Computed values

Within r2SCAN + Boltzmann transport, atomically smooth, adsorbate-free Sc-terminated ScSi(010) with the CrB structure (cut with its top layer 0.58 Å above the next (Si) layer, primitive surface cell) (remark: this method missed its lab check on pure metals) is found to have a 1 - p (0 for a specular surface) of 0.033, a surface-scattering contribution to the resistivity–thickness product per surface, thick-film limit, averaged over current directions of 1.21 μΩ cm nm, a resistivity increase due to surface scattering times film thickness, per surface, for thick films carrying current along [001] of 1.38 μΩ cm nm, a resistivity increase due to surface scattering times film thickness, per surface, for thick films carrying current along [100] of 1.04 μΩ cm nm, a surface diffuseness 1 − p of the unrelaxed structure (0 = fully specular) of 0.031 and a slope of film resistivity versus inverse thickness per surface, thick-film limit, if surface scattering were fully diffuse of 36.29 μΩ cm nm.
Within LAK + Boltzmann transport, the bcc Mo(100) surface with randomly deposited F at a coverage of 8.2 atoms/nm² after annealing (mean of 2 samples, 159 Å² surface cell) (remark: the same calculation in r2SCAN missed its lab check; the bare face reconstructs in this cell) is found to have a 1 - p (0 for a specular surface) of 0.772 and a thickness-normalized surface resistivity contribution, Δρ·t per surface, thick film of 10.39 μΩ cm nm.
fcc Cu(100) roughened by a half-monolayer strip of its own atoms between two straight steps (steps about 12.6 Å apart, 64 Å² surface cell) was studied in PBEsol + Boltzmann transport (remark: the same calculation in r2SCAN missed its lab check), where its 1 - p (0 for a specular surface) equals 0.268, its surface-scattering contribution to the resistivity–thickness product per surface, thick-film limit, averaged over current directions equals 3.07 μΩ cm nm, its per-surface coefficient of the 1/thickness term in thick-film resistivity along [011], parallel to the step edges equals 1.41 μΩ cm nm and its single-surface contribution to Δρ·d in a thick film with [01-1] current transverse to the steps equals 4.72 μΩ cm nm.
Within LAK + Boltzmann transport, fcc Ir(100) with a flat, clean surface (118 Å² surface cell) (remark: the same calculation in r2SCAN missed its lab check) is found to have a 1 - p (0 for a specular surface) of 0.266, a thickness-normalized surface resistivity contribution, Δρ·t per surface, thick film of 2.00 μΩ cm nm, a surface diffuseness 1 − p of the unrelaxed structure (0 = fully specular) of 0.286 and a slope of film resistivity versus inverse thickness per surface, thick-film limit, if surface scattering were fully diffuse of 7.51 μΩ cm nm.
Within PBEsol + SOC + Boltzmann transport, C-covered IrAl(110) (CsCl structure type), 7.9 C atoms nm⁻², random deposition followed by annealing (mean of 2 samples, 101 Å² surface cell) (remark: the same calculation in r2SCAN missed its lab check on pure metals; a wider cell would probably scatter more) is found to have a 1 - p (0 for a specular surface) of 0.444, a surface-scattering contribution to the resistivity–thickness product per surface, thick-film limit, averaged over current directions of 19.28 μΩ cm nm, a resistivity increase due to surface scattering times film thickness, per surface, for thick films carrying current along [001] of 15.65 μΩ cm nm and a resistivity increase due to surface scattering times film thickness, per surface, for thick films carrying current along [1-10] of 22.80 μΩ cm nm.
fluorite-structured CoSi2(100)-Si surface with 1 F adatom/cell (113 Å² surface cell) was studied in LAK + Boltzmann transport (remark: the same calculation in r2SCAN missed its lab check on pure metals; the bare face reconstructs in this cell), where its 1 - p (0 for a specular surface) equals 0.673, its thickness-normalized surface resistivity contribution, Δρ·t per surface, thick film equals 10.96 μΩ cm nm, its σd (diffuse scattering, per defect) equals 3.9 Å² and its Δ(ρt) relative to the clean surface, per defect per nm² equals 0.64 μΩ cm nm.
hcp Ru(10-11) with one adsorbed H atom per cell (cut with its top layer 0.34 Å above the next, 105 Å² surface cell) was studied in r2SCAN + Boltzmann transport (remark: this method missed its lab check), where its 1 - p (0 for a specular surface) equals 0.559, its surface-scattering contribution to the resistivity–thickness product per surface, thick-film limit, averaged over current directions equals 5.04 μΩ cm nm, its resistivity increase due to surface scattering times film thickness, per surface, for thick films carrying current along [1-210] equals 4.47 μΩ cm nm, its resistivity increase due to surface scattering times film thickness, per surface, for thick films carrying current along [10-1-2] equals 5.61 μΩ cm nm, its σd (diffuse scattering, per defect) equals 3.9 Å² and its Δ(ρt) relative to the clean surface, per defect per nm² equals 0.35 μΩ cm nm.
I4/mmm Pt2Si(112) with 8.1 O atoms per nm², deposited at random and annealed (mean of 2 samples, 137 Å² surface cell) was studied in PBEsol + SOC + Boltzmann transport (remark: the same calculation in r2SCAN missed its lab check on pure metals), where its 1 - p (0 for a specular surface) equals 0.920, its surface-scattering contribution to the resistivity–thickness product per surface, thick-film limit, averaged over current directions equals 28.64 μΩ cm nm, its resistivity increase due to surface scattering times film thickness, per surface, for thick films carrying current along [11-1] equals 25.49 μΩ cm nm and its resistivity increase due to surface scattering times film thickness, per surface, for thick films carrying current along [1-10] equals 31.82 μΩ cm nm.
Within r2SCAN + Boltzmann transport, Ru-terminated CsCl-type RuAl(210) with a flat, clean surface (primitive surface cell) (remark: this method missed its lab check on pure metals) is found to have a 1 - p (0 for a specular surface) of 0.703, a surface-scattering contribution to the resistivity–thickness product per surface, thick-film limit, averaged over current directions of 7.10 μΩ cm nm, a resistivity increase due to surface scattering times film thickness, per surface, for thick films carrying current along [001] of 1.45 μΩ cm nm, a resistivity increase due to surface scattering times film thickness, per surface, for thick films carrying current along [1-20] of 12.75 μΩ cm nm, a surface diffuseness 1 − p of the unrelaxed structure (0 = fully specular) of 0.693 and a slope of film resistivity versus inverse thickness per surface, thick-film limit, if surface scattering were fully diffuse of 10.10 μΩ cm nm.
the rough (010) surface of MnP-type NiSi with 0.75 ML of self-adatoms on random lattice sites (mean of 2 samples, 114 Å² surface cell) was studied in r2SCAN + Boltzmann transport (remark: this method missed its lab check on pure metals), where its 1 - p (0 for a specular surface) equals 0.887, its surface-scattering contribution to the resistivity–thickness product per surface, thick-film limit, averaged over current directions equals 19.23 μΩ cm nm, its resistivity increase due to surface scattering times film thickness, per surface, for thick films carrying current along [100] equals 15.02 μΩ cm nm and its resistivity increase due to surface scattering times film thickness, per surface, for thick films carrying current along [001] equals 23.45 μΩ cm nm.
Within PBEsol + Boltzmann transport, P-3m1 Pt2Al3(01-12) roughened by 0.5 monolayer of its own atoms on random lattice sites (mean of 2 samples, 151 Å² surface cell) (remark: the same calculation in r2SCAN missed its lab check on pure metals) is found to have a 1 - p (0 for a specular surface) of 0.832, a surface-scattering contribution to the resistivity–thickness product per surface, thick-film limit, averaged over current directions of 23.78 μΩ cm nm, a resistivity increase due to surface scattering times film thickness, per surface, for thick films carrying current along [2-1-10] of 17.97 μΩ cm nm and a resistivity increase due to surface scattering times film thickness, per surface, for thick films carrying current along [01-1-1] of 29.64 μΩ cm nm.
bcc W(110) surface with one Ti adatom per surface cell (114 Å² surface cell) was studied in LAK + Boltzmann transport (remark: the same calculation in r2SCAN missed its lab check; a lower electronic state was found but not used), where its 1 - p (0 for a specular surface) equals 0.423, its surface-scattering contribution to the resistivity–thickness product per surface, thick-film limit, averaged over current directions equals 6.90 μΩ cm nm, its resistivity increase due to surface scattering times film thickness, per surface, for thick films carrying current along [001] equals 9.25 μΩ cm nm, its resistivity increase due to surface scattering times film thickness, per surface, for thick films carrying current along [1-10] equals 4.54 μΩ cm nm, its σd (diffuse scattering, per defect) equals 44.9 Å² and its Δ(ρt) relative to the clean surface, per defect per nm² equals 7.32 μΩ cm nm.
fcc Rh(100) with one adsorbed Si atom per cell (116 Å² surface cell) was studied in PBEsol + Boltzmann transport (remark: the same calculation in r2SCAN missed its lab check), where its 1 - p (0 for a specular surface) equals 0.503, its thickness-normalized surface resistivity contribution, Δρ·t per surface, thick film equals 3.37 μΩ cm nm, its σd (diffuse scattering, per defect) equals 14.2 Å² and its Δ(ρt) relative to the clean surface, per defect per nm² equals 0.95 μΩ cm nm.
D513 Ni2Al3(11-20) under a thin melt-quenched TiN layer (layer of 44 atoms per nm², mean of 2 samples, 135 Å² surface cell) was studied in LAK + Boltzmann transport (remark: the same calculation in r2SCAN missed its lab check on pure metals; a learned potential made the layer; so thin a layer can crystallize, which makes the result depend on the cell), where its 1 - p (0 for a specular surface) equals 0.834, its surface-scattering contribution to the resistivity–thickness product per surface, thick-film limit, averaged over current directions equals 26.36 μΩ cm nm, its resistivity increase due to surface scattering times film thickness, per surface, for thick films carrying current along [0001] equals 33.23 μΩ cm nm and its resistivity increase due to surface scattering times film thickness, per surface, for thick films carrying current along [1-100] equals 19.48 μΩ cm nm.
CsCl-type RuSi(110) roughened by a half-monolayer strip of its own atoms between two straight steps (steps about 12.4 Å apart, 72 Å² surface cell) was studied in PBEsol + Boltzmann transport (remark: the same calculation in r2SCAN missed its lab check on pure metals), where its 1 - p (0 for a specular surface) equals 0.462, its surface-scattering contribution to the resistivity–thickness product per surface, thick-film limit, averaged over current directions equals 14.33 μΩ cm nm, its per-surface coefficient of the 1/thickness term in thick-film resistivity along [001], parallel to the step edges equals 8.54 μΩ cm nm and its single-surface contribution to Δρ·d in a thick film with [1-10] current transverse to the steps equals 19.99 μΩ cm nm.
single Al adsorbate per surface cell on the (110) surface of CsCl-type NiAl (93 Å² surface cell) was studied in PBEsol + Boltzmann transport (remark: the same calculation in r2SCAN missed its lab check on pure metals), where its 1 - p (0 for a specular surface) equals 0.425, its surface-scattering contribution to the resistivity–thickness product per surface, thick-film limit, averaged over current directions equals 5.86 μΩ cm nm, its resistivity increase due to surface scattering times film thickness, per surface, for thick films carrying current along [001] equals 4.53 μΩ cm nm, its resistivity increase due to surface scattering times film thickness, per surface, for thick films carrying current along [1-10] equals 7.18 μΩ cm nm, its σd (diffuse scattering, per defect) equals 21.6 Å² and its Δ(ρt) relative to the clean surface, per defect per nm² equals 2.98 μΩ cm nm.
fcc Al(111) with one adsorbed O atom per cell (111 Å² surface cell) was studied in r2SCAN + Boltzmann transport (remark: this method missed its lab check), where its 1 - p (0 for a specular surface) equals 0.629, its thickness-normalized surface resistivity contribution, Δρ·t per surface, thick film equals 5.96 μΩ cm nm, its σd (diffuse scattering, per defect) equals 16.9 Å² and its Δ(ρt) relative to the clean surface, per defect per nm² equals 1.60 μΩ cm nm.
Al-terminated θ-CuAl2(001) with one adsorbed C atom per cell (144 Å² surface cell) was studied in PBEsol + Boltzmann transport (remark: the same calculation in r2SCAN missed its lab check on pure metals), where its 1 - p (0 for a specular surface) equals 0.501, its thickness-normalized surface resistivity contribution, Δρ·t per surface, thick film equals 9.51 μΩ cm nm, its σd (diffuse scattering, per defect) equals 47.4 Å² and its Δ(ρt) relative to the clean surface, per defect per nm² equals 8.99 μΩ cm nm.
Within PBEsol + Boltzmann transport, single H adsorbate per surface cell on the (010) surface of MnP-type PdSi (137 Å² surface cell) (remark: the same calculation in r2SCAN missed its lab check on pure metals) is found to have a 1 - p (0 for a specular surface) of 0.624, a surface-scattering contribution to the resistivity–thickness product per surface, thick-film limit, averaged over current directions of 14.58 μΩ cm nm, a resistivity increase due to surface scattering times film thickness, per surface, for thick films carrying current along [100] of 11.47 μΩ cm nm, a resistivity increase due to surface scattering times film thickness, per surface, for thick films carrying current along [001] of 17.69 μΩ cm nm, a σd (diffuse scattering, per defect) of 25.5 Å² and a Δ(ρt) relative to the clean surface, per defect per nm² of 5.96 μΩ cm nm.
fcc Ir(111) under a thin melt-quenched TiN layer (layer of 45 atoms per nm², mean of 2 samples, 102 Å² surface cell) was studied in PBEsol + SOC + Boltzmann transport (remark: the same calculation in r2SCAN missed its lab check; a learned potential made the layer; so thin a layer can crystallize, which makes the result depend on the cell), where its 1 - p (0 for a specular surface) equals 0.697 and its thickness-normalized surface resistivity contribution, Δρ·t per surface, thick film equals 4.35 μΩ cm nm.
Within PBEsol + Boltzmann transport, CsCl-type IrAl(110) capped with a thin melt-quenched Al2O3 layer (layer of 49 atoms per nm², mean of 2 samples, 101 Å² surface cell) (remark: the same calculation in r2SCAN missed its lab check on pure metals; a learned potential made the layer; a wider cell would probably scatter more) is found to have a 1 - p (0 for a specular surface) of 0.415, a surface-scattering contribution to the resistivity–thickness product per surface, thick-film limit, averaged over current directions of 16.93 μΩ cm nm, a resistivity increase due to surface scattering times film thickness, per surface, for thick films carrying current along [001] of 12.14 μΩ cm nm and a resistivity increase due to surface scattering times film thickness, per surface, for thick films carrying current along [1-10] of 21.56 μΩ cm nm.
P21/m AuAl(010) with one adsorbed N atom per cell (160 Å² surface cell, cell with β = 92°) was studied in PBEsol + Boltzmann transport (remark: the same calculation in r2SCAN missed its lab check on pure metals; includes a change of the whole surface's reconstruction; a wider cell would probably scatter more), where its 1 - p (0 for a specular surface) equals 0.488, its surface-scattering contribution to the resistivity–thickness product per surface, thick-film limit, averaged over current directions equals 9.80 μΩ cm nm, its resistivity increase due to surface scattering times film thickness, per surface, for thick films carrying current along [100] equals 11.06 μΩ cm nm, its added resistivity times thickness per surface of a thick film (current perpendicular to [100]) equals 8.49 μΩ cm nm, its σd (diffuse scattering, per defect) equals 42.6 Å² and its Δ(ρt) relative to the clean surface, per defect per nm² equals 8.54 μΩ cm nm.
Within LAK + Boltzmann transport, bcc W(110) under a thin melt-quenched SiO2 layer deposited with about 4 extra O atoms per nm² (layer of 44 atoms per nm², mean of 2 samples, 114 Å² surface cell) (remark: the same calculation in r2SCAN missed its lab check; a learned potential made the layer) is found to have a 1 - p (0 for a specular surface) of 0.618, a surface-scattering contribution to the resistivity–thickness product per surface, thick-film limit, averaged over current directions of 10.09 μΩ cm nm, a resistivity increase due to surface scattering times film thickness, per surface, for thick films carrying current along [001] of 13.59 μΩ cm nm and a resistivity increase due to surface scattering times film thickness, per surface, for thick films carrying current along [1-10] of 6.58 μΩ cm nm.
Within LAK + Boltzmann transport, D022 Al3Ti(112) with one adsorbed H atom per cell (110 Å² surface cell) (remark: the same calculation in r2SCAN missed its lab check on pure metals) is found to have a 1 - p (0 for a specular surface) of 0.785, a surface-scattering contribution to the resistivity–thickness product per surface, thick-film limit, averaged over current directions of 19.84 μΩ cm nm, a resistivity increase due to surface scattering times film thickness, per surface, for thick films carrying current along [11-1] of 22.63 μΩ cm nm, a resistivity increase due to surface scattering times film thickness, per surface, for thick films carrying current along [1-10] of 17.02 μΩ cm nm, a σd (diffuse scattering, per defect) of 10.5 Å² and a Δ(ρt) relative to the clean surface, per defect per nm² of 2.65 μΩ cm nm.
D513 Cu2Al3(11-20) with 16.2 O atoms per nm², deposited at random and annealed (mean of 2 samples, 142 Å² surface cell) was studied in LAK + Boltzmann transport (remark: the same calculation in r2SCAN missed its lab check on pure metals; a wider cell would probably scatter more), where its 1 - p (0 for a specular surface) equals 0.799, its surface-scattering contribution to the resistivity–thickness product per surface, thick-film limit, averaged over current directions equals 22.73 μΩ cm nm, its resistivity increase due to surface scattering times film thickness, per surface, for thick films carrying current along [0001] equals 28.10 μΩ cm nm and its resistivity increase due to surface scattering times film thickness, per surface, for thick films carrying current along [1-100] equals 17.31 μΩ cm nm.
Within r2SCAN + Boltzmann transport, Pd-terminated Fe2P-type Pd2Si(11-20) with a flat, clean surface (cut with its top layer 0.69 Å above the next (Si) layer, primitive surface cell) (remark: this method missed its lab check on pure metals) is found to have a 1 - p (0 for a specular surface) of 0.256, a surface-scattering contribution to the resistivity–thickness product per surface, thick-film limit, averaged over current directions of 8.38 μΩ cm nm, a resistivity increase due to surface scattering times film thickness, per surface, for thick films carrying current along [0001] of 5.97 μΩ cm nm, a resistivity increase due to surface scattering times film thickness, per surface, for thick films carrying current along [1-100] of 10.80 μΩ cm nm, a surface diffuseness 1 − p of the unrelaxed structure (0 = fully specular) of 0.274 and a slope of film resistivity versus inverse thickness per surface, thick-film limit, if surface scattering were fully diffuse of 32.79 μΩ cm nm.
Within r2SCAN + Boltzmann transport, CsCl-type OsAl(110) capped with a thin melt-quenched Al2O3 layer (layer of 49 atoms per nm², mean of 2 samples, 102 Å² surface cell) (remark: this method missed its lab check on pure metals; a learned potential made the layer; the bare face reconstructs in this cell) is found to have a 1 - p (0 for a specular surface) of 0.748, a surface-scattering contribution to the resistivity–thickness product per surface, thick-film limit, averaged over current directions of 8.19 μΩ cm nm, a resistivity increase due to surface scattering times film thickness, per surface, for thick films carrying current along [001] of 4.44 μΩ cm nm and a resistivity increase due to surface scattering times film thickness, per surface, for thick films carrying current along [1-10] of 11.94 μΩ cm nm.
Within PBEsol + Boltzmann transport, bcc Mo(211) under a thin melt-quenched SiC layer (layer of 44 atoms per nm², mean of 2 samples, 146 Å² surface cell) (remark: the same calculation in r2SCAN missed its lab check; a learned potential made the layer) is found to have a 1 - p (0 for a specular surface) of 0.749, a surface-scattering contribution to the resistivity–thickness product per surface, thick-film limit, averaged over current directions of 8.34 μΩ cm nm, a resistivity increase due to surface scattering times film thickness, per surface, for thick films carrying current along [1-1-1] of 7.25 μΩ cm nm and a resistivity increase due to surface scattering times film thickness, per surface, for thick films carrying current along [01-1] of 9.43 μΩ cm nm.
Al-terminated D513 Ni2Al3(0001) with a flat, clean surface (cut with its top layer 1.00 Å above the next (Ni) layer, primitive surface cell) was studied in r2SCAN + Boltzmann transport (remark: this method missed its lab check on pure metals), where its 1 - p (0 for a specular surface) equals 0.076, its thickness-normalized surface resistivity contribution, Δρ·t per surface, thick film equals 1.39 μΩ cm nm, its surface diffuseness 1 − p of the unrelaxed structure (0 = fully specular) equals 0.077 and its slope of film resistivity versus inverse thickness per surface, thick-film limit, if surface scattering were fully diffuse equals 18.36 μΩ cm nm.
Within r2SCAN + Boltzmann transport, H-covered RhAl(110) (CsCl structure type), 8.0 H atoms nm⁻², random deposition followed by annealing (mean of 2 samples, 100 Å² surface cell) (remark: this method missed its lab check on pure metals; a wider cell would probably scatter more) is found to have a 1 - p (0 for a specular surface) of 0.399, a surface-scattering contribution to the resistivity–thickness product per surface, thick-film limit, averaged over current directions of 11.30 μΩ cm nm, a resistivity increase due to surface scattering times film thickness, per surface, for thick films carrying current along [001] of 14.07 μΩ cm nm and a resistivity increase due to surface scattering times film thickness, per surface, for thick films carrying current along [1-10] of 8.56 μΩ cm nm.
Within PBEsol + Boltzmann transport, fcc Al(111) under a thin melt-quenched TaN layer (layer of 43 atoms per nm², mean of 2 samples, 111 Å² surface cell) (remark: the same calculation in r2SCAN missed its lab check; a learned potential made the layer) is found to have a 1 - p (0 for a specular surface) of 0.959 and a thickness-normalized surface resistivity contribution, Δρ·t per surface, thick film of 8.56 μΩ cm nm.